DFT results

According to r2SCAN, a substitutional Ta atom (site 2 of 2) in 4H-Ag (1 in 36) has a density of states N(E) averaged over approximately E<sub>F</sub> ± 0.4 eV of 0.340 states/eV per atom.
At the r2SCAN level, a (11-20) film of Fe6Co (about 10 Å thick ({321} on the underlying cubic axes)) shows an E<sub>vac</sub> − E<sub>F</sub> of 4.22 eV.
At the HSE06 level, PtAu8Ag6 (R-3) shows a density of states N(E) averaged over approximately E<sub>F</sub> ± 0.4 eV of 0.220 states/eV per atom.
At the PBEsol level, a neutral Ti-on-Al antisite defect in tetragonal Ti<sub>2</sub>IrCo<sub>2</sub>PtAl<sub>2</sub> (P-4m2, No. 115) (32-atom cell) shows a mean radial shift ⟨Δr⟩ of the defect's first neighbours (negative if inward) of -0.023 Å and a largest host-atom relaxation distance of 0.043 Å.
According to DD-r²SCANH, ZnSnPAs (I212121) has a calculated largest spacing between adjacent energy levels near the Fermi level of 1.134 eV and a calculated electronic gap between occupied and empty levels of 1.134 eV.
According to LDA, the (100) surface of SrNiSi3 (I4mm) (6.2 Å film) (remark: doubtful) has a density of states N(E) averaged over approximately E<sub>F</sub> ± 0.2 eV of 0.612 states/eV per atom.
At the DD-r²SCANH level, orthorhombic BeZn<sub>7</sub>Te<sub>8</sub> (Amm2, No. 38) shows a calculated largest spacing between adjacent energy levels near the Fermi level of 2.717 eV and a calculated electronic gap between occupied and empty levels of 2.717 eV.
At the PET-OMat-S (machine-learned potential) level, monoclinic Cs<sub>2</sub>ZnSbH (P2<sub>1</sub>/m, No. 11) shows an atomic volume of 37.3 Å^3/atom.
At the vdW-DF-cx level, orthorhombic Co<sub>2</sub>NiPd<sub>2</sub>Si<sub>10</sub> (Immm, No. 71) (remark: doubtful: it includes the strain energy of another functional's geometry) shows a ΔH<sub>mix</sub> relative to Co<sub>2</sub>Ni<sub>3</sub>Si<sub>10</sub> (Immm) and Co<sub>2</sub>Pd<sub>3</sub>Si<sub>10</sub> (Immm) of 5.591 meV/atom.
According to r²SCAN+rVV10, substitutional Re on the Mn site in phi-Mn<sub>3</sub>Al<sub>10</sub> (1 in 6) has a substitutional energy of -0.04 eV.
According to r2SCAN, a (010)-oriented orthorhombic TiSiO<sub>4</sub> surface (Cmmm, No. 65) (9.4 Å film) has a surface formation energy of 1.42 J m-2.
At the optPBE-vdW level, the (010) surface of Ca2Zn3In (Cm) (9.1 Å film) shows an E<sub>vac</sub> − E<sub>F</sub> of 3.76 eV.
According to r²SCAN+D3(BJ), a sheet of α-ZrNCl (Pmmn) (3 layers) has a harmonic average of the effective mass of holes over crystal directions of 0.485 m_e.
According to PBEsol, tetragonal Hf<sub>4</sub>NiGe (I422, No. 97) has an atomic volume of 18.1 Å^3/atom.
At the r2SCAN level, tetragonal Fe<sub>8</sub>Co<sub>2</sub>Pd<sub>4</sub>CuNi (I4/mmm, No. 139) (remark: doubtful: it includes the strain energy of another functional's geometry) shows a ΔH<sub>mix</sub> relative to Fe<sub>4</sub>CoPd<sub>2</sub>Ni (P4/mmm) and Fe<sub>4</sub>CoPd<sub>2</sub>Cu (P4/mmm) of -2.065 meV/atom.
At the PBEsol level, a (100)-oriented orthorhombic La<sub>3</sub>Ir surface (Pnma, No. 62) (7.3 Å film) shows a surface formation energy of 1.03 J m-2.
At the PBEsol level, monoclinic Ba<sub>3</sub>Au<sub>2</sub>Ge<sub>4</sub> (C2/m, No. 12) shows a softest optical mode frequency at q = 0 (negative if unstable) of 46.83 cm-1.
At the PBEsol level, a (110)-oriented monoclinic ordered PbSn<sub>2</sub>S<sub>1.5</sub>Se<sub>1.5</sub> surface (P2/m, No. 10) (3.6 Å film) shows a surface formation energy of 0.48 J m-2.
According to PBEsol, a neutral Pt-on-Ge antisite defect in hexagonal YPt<sub>2</sub>Ge (P6<sub>3</sub>/mmc, No. 194) (32-atom cell, from the pure elements) (remark: doubtful) has a defect formation energy of 0.95 eV.
At the vdW-DF2 level, a (110)-oriented orthorhombic NaAlF<sub>4</sub> surface (Cmcm, No. 63) (7.1 Å film) shows an E<sub>vac</sub> − E<sub>CBM</sub> of 2.56 eV.
At the LDA level, a neutral H interstitial defect in tetragonal Pt<sub>5</sub>AgSi (P4/mmm, No. 123) (28-atom cell, from the pure elements) (remark: doubtful: it includes the strain energy of another functional's geometry) shows a defect formation energy of -0.51 eV.
According to HISS, a (010)-oriented orthorhombic KNaPdS<sub>2</sub> surface (Cmc2<sub>1</sub>, No. 36) (22.0 Å film) has an E<sub>vac</sub> − E<sub>CBM</sub> of 2.86 eV.
At the r2SCAN level, substitutional Si on the Sn site in chalcopyrite ZnSnAs<sub>2</sub> (1 in 8) shows a substitutional energy of 0.11 eV.
At the PBEsol level, tetragonal YSiGeTaO<sub>8</sub> (I-4m2, No. 119) shows an E<sub>f</sub> of -2.77 eV/atom.
At the HSE06 level, the (110) surface of MoRuAl (I4mm) (6.2 Å film) shows an E<sub>vac</sub> − E<sub>F</sub> of 4.50 eV.
According to r²SCAN+D3(BJ), a freestanding sheet of rhombohedral SnHgSe<sub>2</sub> (R3m, No. 160) (3 layers) (remark: doubtful) has an E<sub>vac</sub> − E<sub>F</sub> of 4.22 eV.
According to PBEsol, neutral interstitial Pd in half-Heusler YbPdBi (24-atom cell, from the pure elements) has a defect formation energy of -0.25 eV.
At the HSE12 level, Se substituting for I in BaTeI (C2/m) (1 in 10) (remark: doubtful: the cells may be in different spin or electronic states, so their differences needn't come from the stated change) shows a calculated largest spacing between adjacent energy levels near the Fermi level of 1.416 eV.
At the r2SCAN level, a (001)-oriented tetragonal MnSi<sub>2</sub> surface (I4/mmm, No. 139) (3.7 Å film) shows a surface formation energy of 1.74 J m-2.
At the WC level, a neutral H interstitial in In8N5P3 (Pm) (32-atom cell, from the pure elements) (remark: doubtful: it includes the strain energy of another functional's geometry) shows a defect formation energy of 0.32 eV.
At the PBEsol level, the neutral aluminum vacancy (12-fold site) in Al8Fe4U (C2/m, #12) (relative to the pure elements, supercell of 26 atoms) (remark: doubtful) shows a defect formation energy of 2.78 eV.
According to LDA (VWN), substitutional Zr on the Mo site in trigonal MoP (P3m1, No. 156) (1 in 18) has a density of states N(E) averaged over approximately E<sub>F</sub> ± 0.4 eV of 0.439 states/eV per atom.